First-principles data

1. MgO (magnesia), lithium-on-magnesium substitution (Li_Mg), atoms exchanged with reservoirs of the pure elements: r²SCAN with HSE06 band edges (remark: not checked against measurements) formation energy with the Fermi level at midgap 1.60 eV, favored charge state for the Fermi level at the gap center -1 e
2. low-cristobalite SiO₂(101) with 4.9 single silanol groups per square nanometre, reaction O-H* + HfCp2Cl2 → O-Hf(C5H5)2Cl* + HCl (first ligand exchange), surface cell area 1.63 nm²: RPBE//r²SCAN+rVV10 (remark: r2SCAN+rVV10 missed its lab check on barriers) activation barrier from the adsorbed state 0.60 eV, transition-state energy relative to the separated reactants 0.71 eV, reverse activation energy from the adsorbed products 0.14 eV, Ea,overall incl. desorption (largest energy increase from any state to a later one) 1.24 eV
3. orthorhombic TiSi₂ (titanium disilicide) in Fddd, boron-on-silicon substitution (B_Si), a < b < c: r²SCAN + defect scattering theory (remark: not checked against measurements; another form has nearly the same energy) average residual resistivity per at.% over crystal directions, dilute limit 1.39 μΩ cm per at.%, dρ_0,a/dc (c → 0) 1.29 μΩ cm per at.%, specific residual resistivity along the b axis (dilute limit) 1.32 μΩ cm per at.%, Δρ0,c per at.% in the dilute limit 1.56 μΩ cm per at.%
4. ZrSiO4 in I41/amd, B migration by the interstitial mechanism, path: the lowest for long-range travel along one line, charge +3: DFT-r2SCAN (remark: not checked against measurements) energy barrier to migration with the cell volume changed hydrostatically by -1.5% 0.563 eV, energy barrier to migration with the cell volume changed hydrostatically by +1.5% 0.489 eV, Em at -2% biaxial (001) in-plane strain 0.640 eV, Em at +2% biaxial (001) in-plane strain 0.417 eV, Em under [100] uniaxial stress at -1% strain (most favourable orientation) 0.545 eV, Em under [100] uniaxial stress at +1% strain (most favourable orientation) 0.488 eV
5. reaction SiH2OC(CH3)(CHC(CH3)(O))* → SiHOC(CH3)(CHC(CH3)(O))* + H* on Ni/Si-terminated NiSi(010) (axes b < a < c): RPBE//rev-vdW-DF2 activation energy (Ea) relative to the adsorbed reactant state 0.14 eV
6. electron-impact ion-pair formation from gas-phase SiF₃(OSiH₃) giving SiF₂(OSiH₃)⁺ and F⁻: PBE0-D3(BJ)//ωB97X-D3(BJ) (remark: not checked against measurements) 0 K thermochemical limit for the reaction 11.53 eV
7. MgCl₂ (101̄4), reaction Mg(acac)* + Cl* → Mg vacancy + MgCl(acac)(g) at a top Mg atom (originally bonded to 5 Cl), surface unit cell of 1.56 nm²: rev-vdW-DF2//r²SCAN+rVV10 (remark: not checked against measurements) energy change on desorption of the etch product 2.53 eV
8. bare (110) face of RuAl, Cl atom (bonded to Al and 2 Ru of the surface; one of 2 alike) of reacted WCl6 (split into Cl4W (on Al and Ru) and 2 × Cl (on Al and Ru)), surface concentration Γ = 1.00 nm⁻²: r²SCAN on r²SCAN+rVV10 geometries (remark: other products may be lower) ground-state partial charge on Cl from Bader analysis -0.63 e, Bader atomic charge q(Cl) in the core-hole final state, hole charge counted -0.10 e, Bader electrons gained by the adsorbate upon core-hole creation (overestimates the charge transfer) 0.59, spread of the Cl 2p3/2 initial-state shifts across like atoms (highest minus lowest) 0.08 eV
9. Si0.5Ge0.5(100)-(2×1), with one H on each dimer atom, etch step (*Si)2(*SiH)GeF + HF(g) → (*Si)2GeF2 + *SiH2 (HF breaking the Ge-Si dimer bond), at a site where one Ge atom starts bonded to F at 1.76, Si at 2.40, Si at 2.41, Si at 2.45 Å, 1.22 nm² cell: r²SCAN+rVV10 (remark: one random arrangement of the alloy) zero-point correction to the activation barrier from the adsorbed state -0.10 eV, ΔZPE‡ (separated reactants → TS) -0.02 eV, ΔZPE of adsorption before reaction 0.08 eV, ΔZPE of reaction (separated reactants → product) 0.02 eV
10. the Σ37 (610)[001] symmetric tilt grain boundary in fcc Ir: DFT-r2SCAN (remark: not checked against measurements) work of separation (W_sep) 4.65 J/m2
11. wurtzite AlN with Mg on 16.7% of the cation sites and Si on 16.7% of the cation sites, (0001) film at +1% biaxial strain, one quasi-random Al32Mg8Si8N48 cell: r²SCAN+rVV10 (remark: this method missed its lab check) electromechanical coupling coefficient k_t² 9.0 %
12. gas-phase reaction ZnMe(iPr) → ZnMe + iPr: PBE0-D3(BJ) (remark: the same calculation in ωB97M-V missed its lab check) bond dissociation enthalpy at 298 K 244.2 kJ/mol, ΔrS(298 K, 1 bar) 168 J/(mol K)
13. Ge (germanium), sulfur–hydrogen defect pair (S_Ge–Hᵢ), at the measured lattice, charge +1, atom: Ge with 1 S at 2.39 Å and 3 Ge at 2.43 to 2.47 Å, 2.4 Å from the defect: r²SCAN ΔSCF (remark: such values missed their lab check; one k-point can split like atoms by about 0.3 eV; less sure, as charge may have moved towards the hole) EB(Ge 2p) − EB(Ge 2p, perfect crystal) 0.73 eV, core-hole screening component of the germanium 2p XPS chemical shift vs. the defect-free crystal 0.01 eV
14. β-Si3N4(0001) with 6.0 NH2 and 6.0 NH per nm², etch step (*N)Si(OH)3 + HF(g) → *NH + SiF(OH)3(g) (HF breaking the last Si-N back bond; once the site has reacted with 2 H2O), 1.50 nm² cell: ωB97M-V//r²SCAN+rVV10 (remark: r2SCAN+rVV10 missed its lab check on barriers; a higher saddle may lie on the way; a lower path may exist) intrinsic activation energy (relative to the adsorbed reactant) 1.22 eV, transition-state energy relative to the separated reactants 0.46 eV, reverse activation energy from the adsorbed products 2.13 eV
15. a-InGaO (In:Ga = 3:1), O atom (bonded to 3 In and 1 Ga; 3.70 Å from the defect) at an O vacancy (charge 0; the missing O was bonded to 4 In; nearest metals In at 1.8 Å, In at 2.2 Å, In at 2.3 Å, In at 2.4 Å and Ga at 3.6 Å): HSE06 on r²SCAN geometries (remark: such values missed their lab check; a learned potential made the glass) ¹⁷O quadrupole coupling constant (C_Q) 2.82 MHz
16. polar Pca2₁ phase of HfO₂ with 3.12 cat.% Ba and compensating vacancies on 1.56% of O sites, Hf₃₁BaO₆₃ SQS (one configuration), (001) film strained biaxially by +1%, collective polarization reversal, o-t-o path: HSE06 on r²SCAN+rVV10 geometries (remark: not checked against measurements; the tetragonal structure is no minimum here, so the path may pass by others) ferroelectric switching barrier 70.0 meV per formula unit
17. monoclinic (P21/c) ZrO2, clamped to the polar phase's (101) plane at +3% biaxial strain, in its own lowest orientation: DFT-PBEsol (remark: not checked against measurements) mean static dielectric constant at fixed strain 21.0, static permittivity normal to the film (at fixed strain, with its long axis at about 45° to the film's normal, its twofold axis in the film's plane and the normal within its obtuse angle) 22.1, ε∞ (mean) 5.44, smallest principal component of the clamped static dielectric tensor 17.5, intermediate principal static dielectric constant at constant strain 21.5, maximum principal static dielectric constant, strain-clamped 23.8
18. monoclinic (P21/c) ZrO2 with uncompensated vacancies on 3.12% of the O sites, clamped to the polar phase's (001) plane at -2% biaxial strain, in its own lowest orientation, Zr32O62 cell: DFT (LDA) (remark: not checked against measurements) calculated VBM–CBM gap (counting any defect levels) 0.51 eV
19. I loss from AlBrI⁺ to give AlBr⁺ in the gas phase: ωB97M-V//ωB97X-D3(BJ) (remark: not checked against measurements) dissociation energy at 0 K 3.16 eV
20. extra Na atom in organosilicate glass (SiCOH) with one methyl group to each Si, charge q = 0, average of all cells: DFT-r2SCAN (remark: the glass is a bond-switching model) Bader charge of sodium (Na) at the beginning of the diffusion hop 0.44 e, M_tot (initial state of migration) 1 μB, shortest interatomic distance to Na in the initial state of migration 2.46 Å, strain energy of the amorphous host at the initial state of the hop 0.13 eV
21. gaseous MoCl(OEt), name: chloro(ethoxo)molybdenum: ωB97X-D3(BJ) distance between Mo and Cl 2.293 Å, distance between Mo and O 1.879 Å, ∠Cl–Mo–O 135 deg
22. (2×1)-reconstructed Si(100) surface with each dimer atom capped by a single H, etch step (*O)(*Si)(*SiH)SiH + H(g) → (*O)(*SiH)SiH2 + *Si• (H• breaking the Si-Si back bond; O inserted in one of its back bonds), 1.18 nm² supercell: rev-vdW-DF2//r²SCAN+rVV10 (remark: not checked against measurements) reaction energy from separated reactants to product -1.59 eV
23. Σ35 (513)[11-2] symmetric tilt grain boundary in CsCl-type NiAl: PBEsol + Landauer transport (remark: the same calculation in r2SCAN missed its lab check on pure metals' clean boundaries) RA 0.715 fΩ m², ⟨R⟩, average electron reflection probability 42.5 %, Landauer–Büttiker conductance per unit area 0.5948 ×10¹⁵ S/m²
24. Ru(0001) (clean surface), reaction Ru(EtCp)2 → C14H17Ru* + H* (by C-H scission; Ru(EtCp)2 = bis(ethylcyclopentadienyl)ruthenium) at a full inhibitor layer of hexamethyldisilazane (bound by SiMe3(NHSiMe3) → Si2C6H18N* + ½ H2; 1.9 per nm²), at a gas pressure of 10 Pa, in a 1.57 nm² simulation cell: transition-state theory on r²SCAN+rVV10 (remark: not checked against measurements; assumes that the H is carried off; with estimated vibrations) lg(r_net / s⁻¹) per site, competing pathways excluded, T = 150 °C -0.6, lg(r_net / s⁻¹) per site, competing pathways excluded, T = 250 °C -0.8, lg(r_net / s⁻¹) per site, competing pathways excluded, T = 350 °C -0.9